formula & space group & functional & ΔHf [eV atom⁻¹] \\
\hline
Cs₂TmNpSe₄ & P2/m, monoclinic & r²SCAN+rVV10 & -1.9 \\
Tl₃Ce₃PaSe₈ & R3̄m, rhombohedral & r²SCAN+rVV10 & -1.6 \\
Zr₃Ta₃N & Fd3̄m, cubic & DFT (r2SCAN) & -0.5 \\
LiCu₂Se₂ & P3̄m1, trigonal & DFT (r2SCAN) & -0.6 \\